Tl₄WF₇ (space group No. 12) by r²SCAN+U → magnetic moment per atom 0.00 Bohr magnetons per atom
Ba2CdBr6 (space group P21/c) by r²SCAN+rVV10 shifted to the HSE06 gap → long-wavelength limit of the optical refractive index n∞ 1.90, ε∞ 3.60, real refractive index (589 nm) 1.94, zero-frequency electronic birefringence Δn(0) 0.021, Δn(589 nm) 0.022, Abbe number 30
KLiPbF₆ (space group No. 163) by DFT-r2SCAN → principal EFG component Vzz at the K site -1.24 ×10²¹ V/m², electric field gradient asymmetry η at the potassium nucleus 0.00, K quadrupolar coupling constant CQ (absolute value) 1.81 MHz, highest ν_NQR(K) 0.905 MHz, principal EFG component Vzz at the Li site -0.046 ×10²¹ V/m², electric field gradient asymmetry η at the lithium nucleus 0.00
LaAcSn6 (space group P4/mmm) by DFT-r2SCAN → average Bader charge of La 1.35 e, average Bader charge of Ac 1.51 e, average Bader charge of Sn -0.48 e